First-principles data

Task: estimate the DFT-HSE06 result for the W 4f7/2 core level of triclinic CuWO4 (P-1).
Answer: E<sub>B</sub> referred to the valence-band maximum (VBM) 32.40 eV

Q: What does DFT-HSE06 give for In 3d5/2 core-level photoemission in breathing pyrochlore CuInCr<sub>4</sub>S<sub>8</sub>?
A: The E<sub>B</sub> referred to the valence-band maximum (VBM) is 441.64 eV.

Task: estimate the DFT-HSE06 result for As 3d5/2 core-level photoemission in Zn<sub>2</sub>SnSiAs<sub>4</sub> (I-4).
Answer: E<sub>B</sub> referred to the valence-band maximum (VBM) 40.07 eV

Q: What does DFT-HSE06 give for the Ga 2p3/2 core level of Ga7AlP8 (F-43m)?
A: The E<sub>B</sub> referred to the valence-band maximum (VBM) is 1113.41 eV.

Q: What does DFT-HSE06 give for Mg 2p3/2 core-level photoemission in wurtzite MgTe?
A: The E<sub>B</sub> referred to the valence-band maximum (VBM) is 49.31 eV.

Q: What does DFT-HSE06 give for La 3d5/2 core-level photoemission in orthorhombic perovskite LaScO<sub>3</sub>?
A: The E<sub>B</sub> referred to the valence-band maximum (VBM) is 827.03 eV.

Q: What does DFT-r2SCAN give for Y 3d core-level photoemission in pyrochlore Y<sub>2</sub>Ge<sub>2</sub>O<sub>7</sub> (Fd-3m) (reference: yttrium, in space group 194)?
A: The E<sub>B</sub> referred to the valence-band maximum (VBM) is 154.99 eV, the BE shift is -0.81 eV, the core-level binding energy shift due to initial-state effects is -3.21 eV and the relaxation contribution to the binding energy shift is 2.40 eV.

Q: What does DFT-r2SCAN give for Zr 3d core-level photoemission in Ba<sub>4</sub>Zr<sub>3</sub>TiO<sub>12</sub> (P4/mmm) (reference: zirconium, in space group 194)?
A: The E<sub>B</sub> referred to the valence-band maximum (VBM) is 179.11 eV, the BE shift is 0.31 eV, the core-level binding energy shift due to initial-state effects is -1.85 eV and the relaxation contribution to the binding energy shift is 2.16 eV.

Task: estimate the DFT-r2SCAN result for Si 2p core-level photoemission in Ba<sub>2</sub>TiSi<sub>2</sub>O<sub>8</sub> (P4bm) (reference: silicon, in space group 227).
Answer: E<sub>B</sub> referred to the valence-band maximum (VBM) 98.99 eV, BE shift 0.20 eV, core-level binding energy shift due to initial-state effects -1.93 eV and relaxation contribution to the binding energy shift 2.14 eV

Q: What does DFT-r2SCAN give for the Sr 3d core level of SrTiO3 (Imma) (reference: strontium, in space group 225)?
A: The E<sub>B</sub> referred to the valence-band maximum (VBM) is 131.30 eV, the BE shift is -2.90 eV, the core-level binding energy shift due to initial-state effects is -4.42 eV and the relaxation contribution to the binding energy shift is 1.52 eV.

Q: What does DFT-r2SCAN give for O 1s core-level photoemission in Zr<sub>3</sub>SnO<sub>8</sub> (P-43m) (reference: IrO2, in space group 136)?
A: The E<sub>B</sub> referred to the valence-band maximum (VBM) is 527.74 eV, the BE shift is -2.26 eV, the core-level binding energy shift due to initial-state effects is -3.71 eV and the relaxation contribution to the binding energy shift is 1.45 eV.

Q: What does DFT-r2SCAN give for C 1s core-level photoemission in Al<sub>5</sub>C<sub>3</sub>N (P6<sub>3</sub>mc) (reference: graphite, in space group 194)?
A: The E<sub>B</sub> referred to the valence-band maximum (VBM) is 281.58 eV, the BE shift is -2.82 eV, the core-level binding energy shift due to initial-state effects is -2.47 eV and the relaxation contribution to the binding energy shift is -0.35 eV.

Task: estimate the DFT-HSE06 result for S 2p3/2 core-level photoemission in AgInS<sub>2</sub> (R-3m).
Answer: E<sub>B</sub> referred to the valence-band maximum (VBM) 160.30 eV

Q: What does DFT-r2SCAN give for the O 1s core level of SrNb2O6 (P-31m) (reference: IrO2, in space group 136)?
A: The E<sub>B</sub> referred to the valence-band maximum (VBM) is 527.53 eV, the BE shift is -2.47 eV, the core-level binding energy shift due to initial-state effects is -3.82 eV and the relaxation contribution to the binding energy shift is 1.35 eV.

Task: estimate the DFT-r2SCAN result for Te 3d core-level photoemission in Sb<sub>2</sub>TeSe<sub>2</sub> (R3m) (reference: NiTe2, in space group 164).
Answer: E<sub>B</sub> referred to the valence-band maximum (VBM) 572.48 eV, BE shift -0.14 eV, core-level binding energy shift due to initial-state effects -0.45 eV and relaxation contribution to the binding energy shift 0.31 eV

Q: What does DFT-HSE06 give for O 1s core-level photoemission in YCuO<sub>3</sub> (Pbcm)?
A: The E<sub>B</sub> referred to the valence-band maximum (VBM) is 526.36 eV.